compound & symmetry & system & theory & remark & result \\
\hline
V2N & P-31m & dissolved Mo, rich limits set by the pure elements or spontaneous vacancies, ignoring other compounds & optB86b-vdW on r2SCAN geometries & not checked against measurements & activation energy for interstitial diffusion at equilibrium under V-rich conditions, referenced to the most stable site 6.16 eV; activation energy for interstitial diffusion at equilibrium under N-rich conditions, referenced to the most stable site 7.80 eV \\
orthorhombic ZrSi$_{2}$ (zirconium disilicide) & Cmcm, No. 63 & Cr dissolved, element-rich limits at μ$_{i}$ = μ$_{i}$(pure element) or where a vacancy formation energy reaches zero, other compounds neglected & r2SCAN meta-GGA & not checked against measurements & activation energy for interstitial diffusion at equilibrium under Zr-rich conditions, referenced to the most stable site 3.50 eV; activation energy for interstitial diffusion at equilibrium under Si-rich conditions, referenced to the most stable site 3.30 eV \\